Crystal & System & Method & Remark & Peak cross-section of the O K-edge absorption (1st of 3 peaks) [Mb] & Peak cross-section of the O K-edge absorption (2nd of 3 peaks) [Mb] & Peak cross-section of the O K-edge absorption (3rd of 3 peaks) [Mb] \\
\hline
InGaZnO4 (amorphous) & O atom (of a hydroxyl; neighbours In at 2.14 Å (which has 6 O), Zn at 2.21 Å (6 O); H at 0.981 Å; 0.98 Å from the defect) at interstitial H (charge +1; as a hydroxyl; nearest metals Zn at 2.5 Å, Zn at 2.5 Å, In at 2.6 Å, In at 2.8 Å and In at 3.1 Å), spectrum broadened by 1 eV, photon energies calibrated using the experimental ZnO peak & r2SCAN with half a core hole & not checked against measurements; a learned potential made the glass; includes a lasting rearrangement of the glass & 0.57 & 0.70 & 1.40 \\